| Formula | System | Functional | Remark | ΔEB(Bi 4f) relative to Bi_Ge (q = +1) [eV] |
|---|---|---|---|---|
| germanium | complex of a substitutional Bi impurity and a substitutional In impurity (Bi_Ge–In_Ge), at the measured lattice, charge 0, atom: Bi with 3 Ge at 2.67 Å and 1 In at 2.81 Å, part of the defect | HSE06 ΔSCF on r²SCAN geometries | such values missed their lab check, which had only other elements; one k-point can split like atoms by about 0.3 eV; the frozen core may make Bi's shifts too large | -0.52 |